Computed values

molybdenum oxide MoO2 (space group Fm-3m), (110) slab, 8.7 Å slab
functional: DFT-r2SCAN
remark: doubtful: two programs disagree under PBEsol
net moment: 0.67 μB/atom

wolframite-type scandium niobate (space group P2/c, #13), Sc-site Na, 1 in 4
functional: HISS
calculated gap between filled and empty levels: 3.333 eV
net spin moment of the cell: 2 μB
largest spin moment on one atom: 0.844 μB

Sc2Cu2Sn (space group Cmmm), (110) surface, 11.9 Å film
functional: PET-OMat-S (machine-learned potential)
surface energy: 1.35 J/m2

RhCu5 (space group C2/m), (010) surface, 3.6 Å film
functional: DFT-r2SCAN
work function: 4.83 eV

Ti-Cu-Al compound TiCu3Al2 (space group P6_3/mmc)
functional: PET-OMAD-S (machine-learned potential)
lowest optical phonon at the zone centre (negative if imaginary): 62.92 cm⁻¹

ordered In3Se1.5S2.5 (space group Cm)
functional: PET-MAD-S 1.6 (machine-learned potential)
volume: 25.4 Å³/atom

Mg-Nb-Rh compound MgNb2Rh3 (space group P4/mmm)
functional: HISS
density of states within about 0.2 eV of the Fermi level: 0.669 states/eV per atom

Nb-W-Mo compound NbW2Mo4 (space group Fmmm), (100) slab, 7.9 Å slab
functional: BEEF-vdW
remark: doubtful: it includes the strain energy of another functional's geometry
surface energy: 3.50 J/m2

Sc2IrO6 (space group P42/mnm), (001) surface, 18.7 Å film
functional: DFT (LDA)
work function: 4.21 eV

anti-ThCr2Si2-type BiLa2O2
functional: DFT (LDA)
density of states within about 0.4 eV of the Fermi level: 0.171 states/eV per atom

WFe5Al4 (space group P4/mmm)
functional: EAM (force field)
volume: 13.6 Å³/atom

Ni-Ag-In compound Ni4Ag3In3 (space group P-3m1), neutral vacancy on the Ag sublattice (V_Ag) (11-fold site), 30 atoms per supercell
functional: DFT-r2SCAN
density of states within about 0.4 eV of the Fermi level: 0.578 states/eV per atom

AgSn2Bi (space group P21/m)
functional: DFT-PBEsol
density of states within about 0.4 eV of the Fermi level: 0.451 states/eV per atom

ordered YPt2In0.5Ga1.5 (space group P-4m2), neutral vacancy on the Pt sublattice (V_Pt) (site 3 of 3), 30 atoms per supercell
functional: DFT-PBEsol
density of states within about 0.4 eV of the Fermi level: 0.478 states/eV per atom

Au-Cu-Zn compound Au12Cu3Zn (space group P4/mmm), In on the Au site (In_Au) (site 3 of 5), x_In = 8.33%
functional: optB86b-vdW
density of states within about 0.4 eV of the Fermi level: 0.306 states/eV per atom

calcium yttrium sulfide CaYS2 (space group P6_3/mmc), Zr on the Ca site (Zr_Ca), 1/8 substitution
functional: optB86b-vdW
remark: doubtful: it includes the strain energy of another functional's geometry
substitution energy: 1.72 eV